Calculated properties

compound	symmetry	theory	bulk modulus [GPa]
AlLaPd	Pnma	PET-OMat-S (machine-learned potential)	78
Al4Ge2La2Ni	I4/mmm	PET-OMat-S (machine-learned potential)	72
Nb3Ta5	P4/mmm	SevenNet-l3i5 (machine-learned potential)	191
Au5In	P2/m	r2SCAN	137